Relaxed structures from a DFT study of Re on Nb's site at the 1/2⟨111⟩ edge dislocation in Nb (Im-3m)

They can include metastable forms and reference structures, such as a clean host or a free molecule. Learned potentials proposed many of the starting structures, and made any amorphous part.

The defect in the dipole's cell (Nb413Re), relaxed in PBEsol with the first 230 atoms held:
414
Lattice="32.6508 0 0 0.5205 27.8185 -2.6723 0 0 8.0168" pbc="T T T"
Nb 25.284 17.039 -1.354
Nb 22.582 17.095 -1.353
Nb 23.793 21.912 -1.389
Nb 20.648 22.086 -1.402
Nb 17.668 22.239 -1.383
Nb 23.89 26.363 -1.35
Nb 20.927 26.477 -1.362
Nb 17.927 26.644 -1.361
Nb 14.924 26.809 -1.356
Nb 19.906 17.304 -1.349
Nb 17.246 17.505 -1.334
Nb 26.84 26.405 -1.327
Nb 3.302 5.685 -0.053
Nb 6.39 5.885 -0.086
Nb 21.847 19.557 -0.133
Nb 19.237 19.814 -0.052
Nb 19.835 24.319 -0.05
Nb 24.354 0.816 -0.009
Nb 21.44 0.858 -0.006
Nb 27.271 0.87 -0.011
Nb 18.482 0.978 -0.004
Nb 15.481 1.141 0.003
Nb 12.477 1.31 0.004
Nb 21.5 5.403 -0.008
Nb 24.36 5.384 -0.013
Nb 27.224 5.407 -0.016
Nb 18.624 5.462 0.002
Nb 30.104 5.469 -0.021
Nb 0.351 5.561 -0.037
Nb 15.724 5.557 0.021
Nb 12.765 5.692 0.037
Nb 21.573 10.046 -0.038
Nb 24.371 10.016 -0.019
Nb 27.172 10.042 0.006
Nb 18.805 10.137 -0.041
Nb 29.946 10.129 0.016
Nb 16.091 10.279 -0.03
Nb 13.425 10.468 -0.014
Nb 24.377 14.71 -0.019
Nb 21.621 14.776 -0.034
Nb 27.14 14.761 -0.001
Nb 18.927 14.946 -0.017
Nb 16.256 15.135 0.001
Nb 24.396 19.438 -0.031
Nb 25.882 24.14 0.009
Nb 22.866 24.154 -0.032
Nb 16.822 24.494 -0.044
Nb 9.659 5.895 0.06
Nb 4.67 8.166 1.25
Nb 7.227 8.385 1.241
Nb 20.5 3.145 1.339
Nb 23.394 3.094 1.328
Nb 26.281 3.11 1.319
Nb 17.57 3.249 1.349
Nb 29.187 3.184 1.31
Nb 32.135 3.3 1.299
Nb 2.482 3.455 1.286
Nb 5.515 3.633 1.29
Nb 8.533 3.694 1.328
Nb 20.587 7.726 1.312
Nb 23.418 7.691 1.316
Nb 26.255 7.699 1.328
Nb 29.085 7.746 1.334
Nb 17.778 7.8 1.318
Nb 31.895 7.833 1.331
Nb 15.009 7.916 1.344
Nb 2.006 7.959 1.305
Nb 20.691 12.442 1.295
Nb 23.449 12.367 1.309
Nb 26.223 12.377 1.333
Nb 28.975 12.471 1.346
Nb 17.977 12.588 1.302
Nb 15.299 12.77 1.318
Nb 23.482 17.05 1.316
Nb 26.185 17.077 1.317
Nb 20.791 17.225 1.321
Nb 18.135 17.444 1.333
Nb 24.929 21.908 1.348
Nb 21.684 22.006 1.252
Nb 18.651 22.197 1.285
Nb 21.92 26.427 1.311
Nb 24.873 26.358 1.333
Nb 27.831 26.449 1.347
Nb 18.929 26.586 1.311
Nb 15.924 26.755 1.314
Nb 14.587 3.4 1.363
Nb 11.556 3.588 1.361
Nb 12.324 8.103 1.392
Nb 9.76 8.363 1.449
Nb 22.695 19.476 2.53
Nb 31.067 5.497 2.647
Nb 1.327 5.598 2.631
Nb 4.307 5.744 2.611
Nb 7.445 5.911 2.619
Nb 22.504 10.029 2.639
Nb 19.723 10.1 2.63
Nb 16.988 10.227 2.637
Nb 22.532 14.739 2.639
Nb 19.82 14.884 2.649
Nb 20.125 19.745 2.602
Nb 17.428 19.921 2.644
Nb 20.848 24.253 2.623
Nb 17.82 24.44 2.623
Nb 22.415 0.834 2.666
Nb 25.322 0.824 2.663
Nb 19.474 0.93 2.667
Nb 28.252 0.904 2.662
Nb 16.484 1.085 2.673
Nb 13.477 1.254 2.675
Nb 19.585 5.438 2.669
Nb 22.454 5.392 2.662
Nb 25.314 5.388 2.658
Nb 28.182 5.424 2.655
Nb 16.697 5.521 2.687
Nb 13.761 5.641 2.702
Nb 10.708 5.841 2.738
Nb 25.306 10.019 2.662
Nb 28.101 10.064 2.683
Nb 30.86 10.171 2.688
Nb 14.311 10.4 2.653
Nb 11.655 10.622 2.663
Nb 25.303 14.714 2.66
Nb 17.146 15.073 2.667
Nb 25.23 19.433 2.723
Nb 23.873 24.131 2.653
Nb 26.89 24.174 2.693
Nb 5.519 8.267 3.889
Nb 22.733 21.94 3.919
Nb 21.468 3.121 4.008
Nb 24.356 3.092 3.997
Nb 27.246 3.13 3.988
Nb 18.552 3.208 4.018
Nb 30.165 3.218 3.98
Nb 0.478 3.348 3.967
Nb 15.587 3.345 4.031
Nb 12.568 3.525 4.036
Nb 6.523 3.672 3.973
Nb 9.539 3.677 4.014
Nb 21.529 7.71 3.985
Nb 24.364 7.689 3.992
Nb 27.2 7.711 4.003
Nb 18.711 7.77 3.987
Nb 30.025 7.771 4.008
Nb 0.172 7.871 3.996
Nb 15.926 7.873 4.006
Nb 2.905 8.016 3.965
Nb 13.208 8.029 4.043
Nb 8.07 8.384 3.988
Nb 21.606 12.408 3.969
Nb 24.373 12.36 3.989
Nb 27.144 12.4 4.012
Nb 18.876 12.534 3.97
Nb 16.19 12.708 3.986
Nb 24.383 17.029 3.989
Nb 21.682 17.154 3.994
Nb 19.022 17.378 4
Nb 16.354 17.561 4.016
Nb 19.643 22.148 3.95
Nb 16.693 22.278 3.967
Nb 22.907 26.388 3.986
Nb 25.856 26.374 4.014
Nb 19.931 26.53 3.982
Nb 16.925 26.699 3.984
Nb 10.613 8.295 4.126
Nb 26.003 21.923 4.066
Nb 23.555 19.439 5.239
Nb 20.999 19.66 5.246
Nb 23.385 0.819 5.338
Nb 26.294 0.843 5.334
Nb 20.46 0.89 5.339
Nb 29.24 0.946 5.333
Nb 17.484 1.03 5.343
Nb 14.479 1.197 5.348
Nb 20.543 5.418 5.339
Nb 23.407 5.386 5.333
Nb 26.268 5.395 5.329
Nb 29.142 5.445 5.326
Nb 32.032 5.528 5.313
Nb 2.31 5.639 5.299
Nb 5.342 5.82 5.266
Nb 23.437 10.02 5.318
Nb 26.24 10.027 5.343
Nb 20.645 10.069 5.304
Nb 17.893 10.18 5.306
Nb 15.199 10.337 5.321
Nb 12.541 10.544 5.335
Nb 23.452 14.719 5.317
Nb 26.226 14.729 5.34
Nb 20.717 14.826 5.315
Nb 18.036 15.011 5.334
Nb 18.34 19.873 5.304
Nb 24.876 24.126 5.34
Nb 21.859 24.197 5.301
Nb 18.825 24.383 5.294
Nb 15.83 24.543 5.306
Nb 17.661 5.49 5.352
Nb 14.746 5.596 5.37
Nb 11.752 5.76 5.393
Nb 8.58 5.912 5.356
Nb 29.026 10.093 5.359
Nb 31.768 10.217 5.36
Nb 26.088 19.455 5.444
Nb 31.147 3.257 6.648
Nb 1.477 3.4 6.634
Nb 3.794 8.084 6.621
Nb 6.368 8.347 6.551
Nb 22.526 12.383 6.646
Nb 19.78 12.485 6.64
Nb 22.432 3.104 6.676
Nb 25.318 3.097 6.667
Nb 19.529 3.174 6.687
Nb 28.215 3.155 6.657
Nb 16.581 3.294 6.699
Nb 13.58 3.459 6.709
Nb 10.547 3.64 6.699
Nb 7.53 3.692 6.659
Nb 19.647 7.746 6.658
Nb 22.473 7.699 6.658
Nb 25.31 7.691 6.669
Nb 28.143 7.726 6.677
Nb 16.848 7.834 6.669
Nb 30.961 7.8 6.679
Nb 1.093 7.912 6.66
Nb 14.101 7.968 6.701
Nb 8.903 8.386 6.742
Nb 25.299 12.364 6.67
Nb 28.062 12.431 6.688
Nb 17.082 12.647 6.652
Nb 14.409 12.833 6.669
Nb 11.458 8.194 6.768
Nb 27.982 17.198 -1.357
Nb 30.642 17.419 -1.366
Nb 0.679 17.594 -1.373
Nb 3.414 17.719 -1.376
Nb 14.757 22.343 -1.364
Nb 11.874 22.406 -1.35
Nb 11.951 26.941 -1.353
Nb 6.121 26.963 -1.351
Nb 9.028 26.998 -1.353
Nb 14.545 17.659 -1.32
Nb 6.176 17.833 -1.335
Nb 8.989 17.808 -1.333
Nb 11.786 17.767 -1.317
Nb 27.054 21.977 -1.277
Nb 30.108 22.167 -1.314
Nb 33.049 22.275 -1.326
Nb 3.285 22.356 -1.344
Nb 6.136 22.371 -1.319
Nb 9.006 22.43 -1.345
Nb 29.825 26.548 -1.328
Nb 32.831 26.708 -1.333
Nb 3.175 26.853 -1.346
Nb 30.234 0.992 -0.014
Nb 0.584 1.144 -0.026
Nb 3.586 1.306 -0.031
Nb 6.557 1.437 -0.031
Nb 9.504 1.443 -0.003
Nb 32.67 10.269 0.013
Nb 2.694 10.451 0.001
Nb 5.356 10.673 -0.002
Nb 10.76 10.689 -0.009
Nb 8.058 10.794 -0.006
Nb 29.844 14.926 -0.014
Nb 32.521 15.118 -0.027
Nb 2.564 15.296 -0.033
Nb 13.564 15.308 0.016
Nb 5.293 15.421 -0.027
Nb 10.825 15.43 0.016
Nb 8.055 15.471 -0.008
Nb 29.542 19.786 0.022
Nb 32.267 19.937 -0.012
Nb 2.458 20.033 -0.024
Nb 16.509 19.963 -0.017
Re 5.228 20.096 -0.019
Nb 8.009 20.125 -0.007
Nb 10.893 20.117 0.003
Nb 13.718 20.062 0
Nb 28.916 24.283 0.027
Nb 31.942 24.451 0.019
Nb 2.262 24.579 0.007
Nb 13.859 24.625 -0.031
Nb 5.172 24.674 -0.002
Nb 8.052 24.716 -0.012
Nb 10.941 24.701 -0.02
Nb 26.942 19.524 0.102
Nb 31.685 12.632 1.341
Nb 1.713 12.818 1.331
Nb 4.395 13.003 1.319
Nb 12.623 12.96 1.338
Nb 7.13 13.11 1.321
Nb 9.903 13.092 1.342
Nb 28.87 17.276 1.316
Nb 31.532 17.485 1.302
Nb 1.583 17.638 1.294
Nb 15.453 17.612 1.349
Nb 4.35 17.79 1.279
Nb 7.122 17.804 1.323
Nb 9.92 17.802 1.343
Nb 1.366 22.307 1.337
Nb 4.258 22.34 1.302
Nb 15.721 22.313 1.302
Nb 7.103 22.421 1.33
Nb 9.959 22.425 1.323
Nb 12.831 22.391 1.319
Nb 30.828 26.602 1.342
Nb 1.183 26.758 1.334
Nb 4.162 26.898 1.326
Nb 12.934 26.904 1.318
Nb 7.092 26.984 1.322
Nb 9.999 26.992 1.318
Nb 12.709 17.736 1.356
Nb 28.097 22.055 1.377
Nb 31.095 22.207 1.354
Nb 1.585 1.197 2.644
Nb 4.58 1.353 2.639
Nb 7.538 1.458 2.649
Nb 0.763 15.177 2.642
Nb 3.467 15.345 2.641
Nb 6.211 15.448 2.649
Nb 0.547 19.973 2.647
Nb 3.348 20.063 2.647
Nb 6.15 20.114 2.615
Nb 14.84 24.587 2.638
Nb 11.913 24.685 2.649
Nb 31.233 1.039 2.653
Nb 10.489 1.406 2.674
Nb 0.914 10.324 2.681
Nb 3.579 10.524 2.669
Nb 6.256 10.729 2.668
Nb 8.959 10.783 2.668
Nb 28.048 14.808 2.669
Nb 30.736 14.991 2.652
Nb 14.465 15.255 2.684
Nb 11.746 15.396 2.691
Nb 8.986 15.46 2.677
Nb 27.786 19.625 2.745
Nb 30.438 19.846 2.681
Nb 14.651 20.034 2.671
Nb 9.005 20.13 2.665
Nb 11.838 20.103 2.673
Nb 29.929 24.345 2.699
Nb 32.935 24.503 2.686
Nb 3.235 24.618 2.677
Nb 6.133 24.693 2.665
Nb 9.02 24.729 2.662
Nb 3.492 3.516 3.958
Nb 29.884 12.519 4.018
Nb 32.58 12.692 4.01
Nb 2.603 12.879 4
Nb 13.518 12.898 4.004
Nb 5.299 13.054 3.987
Nb 8.056 13.113 4.002
Nb 10.818 13.062 4.019
Nb 27.088 17.132 3.987
Nb 29.756 17.353 3.984
Nb 32.431 17.541 3.972
Nb 2.5 17.687 3.966
Nb 13.63 17.701 4.028
Nb 5.26 17.778 3.978
Nb 8.049 17.814 4.005
Nb 10.851 17.787 4.024
Nb 29.112 22.119 4.037
Nb 32.079 22.245 4.022
Nb 2.332 22.332 4.003
Nb 5.197 22.399 4
Nb 8.049 22.426 4.002
Nb 10.911 22.421 3.996
Nb 13.792 22.369 3.987
Nb 28.827 26.497 4.018
Nb 31.829 26.656 4.012
Nb 2.18 26.811 4.001
Nb 5.144 26.935 3.996
Nb 13.926 26.859 3.991
Nb 8.061 27.002 3.994
Nb 10.972 26.971 3.992
Nb 32.231 1.093 5.322
Nb 2.586 1.252 5.315
Nb 5.57 1.401 5.31
Nb 11.481 1.361 5.348
Nb 8.521 1.46 5.332
Nb 1.805 10.384 5.35
Nb 4.464 10.601 5.341
Nb 9.859 10.744 5.338
Nb 7.157 10.774 5.338
Nb 28.949 14.864 5.336
Nb 31.627 15.053 5.321
Nb 1.657 15.235 5.31
Nb 4.379 15.389 5.315
Nb 7.135 15.464 5.329
Nb 31.346 19.895 5.344
Nb 1.473 20.007 5.326
Nb 15.584 20.002 5.336
Nb 7.112 20.125 5.335
Nb 12.777 20.085 5.347
Nb 4.207 24.645 5.347
Nb 7.095 24.711 5.335
Nb 9.98 24.719 5.329
Nb 12.882 24.657 5.317
Nb 15.362 15.197 5.351
Nb 9.906 15.449 5.355
Nb 12.657 15.357 5.363
Nb 28.656 19.713 5.385
Nb 4.305 20.083 5.363
Nb 9.942 20.126 5.351
Nb 27.903 24.223 5.37
Nb 30.935 24.403 5.368
Nb 1.271 24.55 5.351
Nb 4.505 3.578 6.63
Nb 30.787 12.573 6.689
Nb 0.82 12.753 6.68
Nb 3.498 12.946 6.668
Nb 11.723 13.016 6.689
Nb 6.212 13.09 6.66
Nb 8.98 13.112 6.681

The defect in the perfect supercell (Nb215Re), relaxed in PBEsol with the first 40 atoms held:
216
Lattice="22.6749 0 0 11.3375 20.8283 4.0084 0 0 8.0168" pbc="T T T"
Nb 14.172 0 0
Nb 15.117 0 2.672
Nb 15.117 9.257 2.672
Nb 9.448 13.886 2.672
Nb 12.282 13.886 2.672
Nb 15.117 13.886 2.672
Nb 17.951 13.886 2.672
Nb 14.172 2.314 4.008
Nb 14.172 6.943 4.008
Nb 14.172 11.571 4.008
Nb 22.675 16.2 4.008
Nb 25.509 16.2 4.008
Nb 28.344 16.2 4.008
Nb 13.227 0 5.345
Nb 13.227 9.257 5.345
Nb 10.393 13.886 5.345
Nb 13.227 13.886 5.345
Nb 16.061 13.886 5.345
Nb 18.896 13.886 5.345
Nb 24.565 18.514 5.345
Nb 27.399 18.514 5.345
Nb 12.282 11.571 6.681
Nb 15.117 11.571 6.681
Nb 20.785 16.2 6.681
Nb 23.62 16.2 6.681
Nb 26.454 16.2 6.681
Nb 29.288 16.2 6.681
Nb 14.172 9.257 8.017
Nb 11.338 13.886 8.017
Nb 14.172 13.886 8.017
Nb 17.006 13.886 8.017
Nb 25.509 18.514 8.017
Nb 13.227 11.571 9.353
Nb 16.061 11.571 9.353
Nb 21.73 16.2 9.353
Nb 24.565 16.2 9.353
Nb 27.399 16.2 9.353
Nb 30.233 16.2 9.353
Nb 23.62 18.514 10.689
Nb 26.454 18.514 10.689
Nb 8.495 0.007 0.002
Nb 11.335 0.002 0
Nb 4.718 2.322 1.342
Nb 7.548 2.321 1.337
Nb 10.387 2.316 1.339
Nb 13.227 2.315 1.337
Nb 16.063 2.314 1.334
Nb 18.9 2.319 1.332
Nb 21.738 2.319 1.331
Nb 1.906 2.362 1.31
Nb 4.719 6.935 1.339
Nb 7.549 6.936 1.337
Nb 10.387 6.941 1.339
Nb 13.226 6.943 1.337
Nb 3.758 4.63 2.634
Nb 0.948 0.01 2.673
Nb 3.775 0.014 2.671
Nb 6.612 0.003 2.678
Nb 9.445 0.002 2.675
Nb 12.28 0.001 2.673
Nb 17.955 0.003 2.67
Nb 20.791 0.003 2.67
Nb 6.609 4.629 2.672
Nb 9.445 4.628 2.674
Nb 12.28 4.629 2.675
Nb 15.117 4.628 2.671
Nb 17.957 4.629 2.669
Nb 20.798 4.628 2.66
Nb 23.623 4.628 2.668
Nb 23.623 9.247 2.672
Nb 26.451 9.245 2.67
Nb 6.612 9.255 2.675
Nb 9.446 9.255 2.675
Nb 12.28 9.255 2.673
Nb 17.955 9.255 2.67
Nb 20.791 9.255 2.668
Nb 20.785 13.886 2.672
Nb 23.62 13.882 2.674
Nb 2.834 2.323 4.008
Nb 5.657 2.324 4.015
Nb 8.492 2.319 4.011
Nb 11.334 2.316 4.011
Nb 17.01 2.316 4.005
Nb 19.851 2.319 4.004
Nb 22.685 2.323 4.002
Nb 5.658 6.934 4.013
Nb 8.493 6.938 4.012
Nb 11.334 6.941 4.011
Nb 17.01 6.942 4.005
Nb 19.851 6.939 4.005
Nb 22.686 6.934 4.001
Nb 25.509 6.935 4.008
Nb 8.502 11.57 4.008
Nb 11.336 11.571 4.009
Nb 17.007 11.571 4.007
Nb 19.843 11.57 4.008
Nb 22.676 11.569 4.008
Nb 25.509 11.563 4.008
Nb 28.342 11.569 4.008
Nb 11.339 16.202 4.01
Nb 14.172 16.204 4.009
Nb 17.005 16.203 4.007
Nb 19.839 16.202 4.009
Nb 31.179 16.202 4.009
Nb 1.893 0.013 5.346
Nb 4.72 0.011 5.344
Nb 7.553 0.003 5.348
Nb 10.388 0.003 5.346
Nb 16.064 0.002 5.344
Nb 18.898 0.002 5.342
Nb 21.732 0.001 5.341
Nb 4.719 4.63 5.348
Nb 10.387 4.628 5.347
Nb 13.227 4.629 5.345
Nb 16.064 4.628 5.341
Nb 18.899 4.628 5.342
Nb 21.735 4.629 5.343
Nb 24.568 9.244 5.346
Nb 27.396 9.248 5.342
Nb 7.553 9.255 5.346
Nb 10.388 9.254 5.346
Nb 16.064 9.256 5.344
Nb 18.898 9.255 5.341
Nb 21.731 9.255 5.339
Nb 7.558 13.886 5.344
Nb 21.732 13.884 5.346
Nb 24.565 13.883 5.346
Nb 27.398 13.883 5.343
Nb 10.396 18.519 5.345
Nb 13.227 18.522 5.345
Nb 16.059 18.524 5.344
Nb 18.894 18.516 5.344
Nb 21.728 18.517 5.344
Nb 30.235 18.516 5.344
Nb 7.545 4.629 5.356
Nb 24.584 4.628 5.38
Nb 6.605 2.319 6.686
Nb 9.443 2.319 6.684
Nb 12.281 2.314 6.682
Nb 15.117 2.314 6.679
Nb 17.957 2.316 6.677
Nb 20.794 2.321 6.679
Nb 23.624 2.322 6.675
Nb 3.76 2.363 6.706
Nb 3.762 6.895 6.705
Nb 6.605 6.938 6.684
Nb 9.444 6.938 6.684
Nb 12.281 6.943 6.682
Nb 15.117 6.942 6.68
Nb 17.957 6.942 6.677
Nb 20.795 6.936 6.68
Nb 23.625 6.935 6.674
Nb 6.611 11.566 6.68
Nb 9.446 11.57 6.681
Nb 17.953 11.569 6.681
Nb 20.787 11.57 6.68
Nb 23.623 11.562 6.681
Nb 26.454 11.564 6.679
Nb 9.448 16.2 6.681
Nb 12.284 16.203 6.682
Nb 15.116 16.203 6.679
Nb 17.95 16.202 6.679
Nb 0.008 0.011 8.017
Nb 2.834 0.012 8.016
Nb 5.659 0.013 8.016
Nb 17.009 0.002 8.016
Nb 19.848 0.007 8.014
Re 2.833 4.628 8.016
Nb 5.611 4.628 8.021
Nb 8.496 4.629 8.022
Nb 11.336 4.628 8.019
Nb 14.172 4.628 8.016
Nb 17.008 4.628 8.014
Nb 19.847 4.629 8.011
Nb 22.732 4.629 8.011
Nb 5.66 9.246 8.015
Nb 22.684 9.245 8.017
Nb 25.509 9.246 8.016
Nb 8.496 9.25 8.019
Nb 11.335 9.255 8.017
Nb 17.009 9.255 8.017
Nb 19.848 9.251 8.014
Nb 8.502 13.884 8.016
Nb 19.842 13.884 8.016
Nb 22.676 13.883 8.018
Nb 25.509 13.882 8.016
Nb 28.342 13.883 8.015
Nb 11.339 18.517 8.016
Nb 14.172 18.523 8.017
Nb 17.005 18.517 8.017
Nb 19.838 18.516 8.017
Nb 22.674 18.515 8.018
Nb 28.345 18.515 8.016
Nb 31.18 18.516 8.017
Nb 18.9 6.938 9.349
Nb 21.738 6.938 9.347
Nb 24.583 6.894 9.326
Nb 16.063 6.943 9.351
Nb 7.557 11.57 9.352
Nb 10.391 11.569 9.353
Nb 18.898 11.57 9.352
Nb 21.734 11.565 9.353
Nb 24.564 11.563 9.354
Nb 27.397 11.562 9.352
Nb 10.395 16.202 9.354
Nb 13.229 16.202 9.354
Nb 16.061 16.204 9.351
Nb 18.895 16.2 9.353
Nb 26.453 13.883 10.687
Nb 29.287 13.883 10.688
Nb 12.284 18.523 10.689
Nb 15.117 18.523 10.687
Nb 17.947 18.521 10.689
Nb 20.783 18.516 10.689
Nb 29.29 18.517 10.689
Nb 32.124 18.515 10.69
